{"compound": "amorphous indium-gallium oxide (3:1 In:Ga)", "system": "O atom (bonded to 3 In; 1.49 Å from the defect) at interstitial H (charge +1; as a hydroxyl; nearest metals In at 2.4 Å, In at 2.4 Å, In at 2.8 Å, In at 2.9 Å and In at 2.9 Å)", "method": "LAK on r2SCAN geometries", "remark": "such values missed their lab check; a learned potential made the glass", "oxygen-17 quadrupolar coupling C_Q [MHz]": 3.99}
{"compound": "hydroxylated m-HfO₂(1̄11) slab with 2.3 singly coordinated and 2.3 bridge-bonded OH groups per nm² of surface", "system": "Si atom (bonded to 3 I, and to O of the surface) of intact adsorbed SiI4, coverage = 0.76/nm2", "method": "PBEsol ΔSCF on r2SCAN+rVV10 geometries", "remark": "not checked against measurements; partly dissociated, with a bond stretched by over 18%; at best metastable, as a reacted form is lower", "shift in Si 2p3/2 core ionisation energy relative to silicon attached to 4 I in SiI₄ gas [eV]": -1.07}
{"compound": "Ge (germanium)", "system": "Pd_Ge defect, total spin moment of 1 μB in the -1 charge state and 0 μB in the -2 charge state", "method": "DFT-HSE06", "remark": "the spin is unsure; the carrier changes its orbital on the way; from an extrapolated curve; such barriers missed their lab check, and real ones can be far lower", "classical hole trapping barrier from configuration-coordinate potential energy curves, defect charge -2 before capture [eV]": 0.48}
{"compound": "low-cristobalite SiO₂(101) carrying 4.9 single (Q³) SiOH groups per 100 Å²", "system": "reaction O-SiH2I* + OH → O-SiHI* + H2O (hydrogen abstraction by a radical; following O-H* + SiH2I2 → O-SiH2I* + HI; the grafted Si is bonded to one O of the surface), cell area 1.63 nm²", "method": "rev-vdW-DF2//r2SCAN+rVV10", "remark": "not checked against measurements", "energy of reaction ΔEr (reactants and products both separated) [eV]": -1.51, "energy of reaction ΔEr at the most favourable site studied (reactants and products both separated) [eV]": -1.57, "reaction energy from isolated reactants to adsorbed products (before desorption) [eV]": -2.02, "desorption energy of the gas-phase product [eV]": 0.51}
{"compound": "aqueous scission of the Si-Si bond in SiH₂-Si by HF together with H₃O⁺ on the edge of a 10-atom silicon cage terminated with H, a cluster model of Si (100)", "system": "extra explicit H2O: 3, etchant: 1 mol/L, preassociated, pathway: direct, no adduct", "method": "ωB97M-V/C-PCM//B3LYP-D4", "remark": "this method missed its lab check", "ΔG(separated reactants → reactant complex) at 25 °C [kJ/mol]": 39.7, "Gibbs free energy of the transition state (Si–F formation, Si–Si cleavage and 4 H transfers) relative to the separated reactants at 25 °C [kJ/mol]": 150.8, "Gibbs energy ΔG of the post-reactive complex relative to the reactants at infinite separation (25 °C) [kJ/mol]": -26.7}
{"compound": "decomposition of surface-bound N₂H₄ to surface-bound NH₂NH and H on Mo(110) with 3.6 coadsorbed PF₃ per nm²", "system": "supercell area of 1.12 nm²", "method": "optB88-vdW//rev-vdW-DF2", "remark": "the same calculation in rev-vdW-DF2 missed its lab check on clean surfaces' barriers; the barrier may be too high, as the path starts above the reactants' lowest state", "forward activation barrier from the adsorbed reactant [eV]": 0.90, "reverse reaction barrier with respect to separately adsorbed products [eV]": 1.88, "ETS(covered) − ETS(clean), both relative to the gas phase [eV]": -0.38}
{"compound": "amorphous indium-zinc oxide (2:1 In:Zn)", "system": "In atom (bonded to 5 O; 2.59 Å from the defect) at interstitial H (charge +1; as a hydroxyl; nearest metals Zn at 2.3 Å, In at 2.6 Å, In at 2.7 Å, In at 2.7 Å and In at 2.8 Å)", "method": "DFT-r2SCAN", "remark": "such values missed their lab check, which had only other elements; a learned potential made the glass; the structure isn't a minimum in HSE06", "indium-115 quadrupolar coupling C_Q [MHz]": 130, "ηQ": 0.75}
{"compound": "Mg-doped GaAlAs₂ (P-4m2, 3.12% of Al sites substituted, 3.4×10²⁰ cm⁻³)", "system": "ordered alloy, periodically repeated neutral dopants, lattice constants fixed at the undoped r2SCAN values, no SOC", "method": "DFT-r2SCAN", "remark": "the same calculation in HSE06 missed its lab check", "theoretical doping-induced band gap change between the host-like band edges [eV]": -0.030}
{"compound": "pristine TiN (100) facet", "system": "W atom (in F5W; bonded to 5 F, and to N of the surface) of the adsorbed product of the step WF6 → WF5* + F*, coverage = 0.86/nm2", "method": "r2SCAN ΔSCF on r2SCAN+rVV10 geometries", "remark": "its lab check passed, but had no case like this; the program warned about the relaxation's electronic state; its calibration, in a metal, may not carry over; the product may have lower forms; about the mean of a spin-split line; less sure for a transition metal in a compound", "W 4f7/2 binding energy (referenced to the Fermi level, calibrated to one measured line) [eV]": 32.85}
{"compound": "reaction Si(CH3)2(OCH(CH2N(CH3)2)(CH3))* → Si(CH3)(OCH(CH2N(CH3)2)(CH3))* + CH3* on Ni(111)", "method": "rev-vdW-DF2", "remark": "this method missed its lab check", "forward activation barrier from the adsorbed reactant [eV]": 0.53}
{"compound": "c-indium oxide", "system": "Sn_In–Zn_In complex, charge +1, spin 1/2, on the In site with 6 O at a mean 2.19 Å and the In site with 6 O at a mean 2.19 Å, about C1 symmetry, nucleus: O with 3 In at 2.17 to 2.27 Å, with the most spin", "method": "DD-PBE0 on HSE06 geometries", "remark": "a lower, rearranged state exists", "isotropic ¹⁷O hyperfine constant A_iso [MHz]": -45.5, "uniaxial hyperfine constant b of the oxygen-17 nucleus (A∥ = a + 2b) [MHz]": -121, "¹⁷O nuclear quadrupole coupling e²Qq/h [MHz]": -12.9, "spin density integrated over the atom's Voronoi cell [electrons]": 0.810}
{"compound": "Si2CN4", "space_group": "Aea2", "system": "interstitial Pt", "method": "DFT-HSE06", "remark": "a lower state may be missing; spin-orbit coupling matters here, and is left out; less sure for a partly filled d or f shell; a charge may not be stable; the host's gap may be too narrow; this method missed its lab check", "(0/1−) defect level above the top of the valence band [eV]": 3.77, "(0/1−) defect level below the bottom of the conduction band [eV]": 2.01, "(1−/2−) defect level above the top of the valence band [eV]": 3.83, "(1−/2−) defect level below the bottom of the conduction band [eV]": 1.95}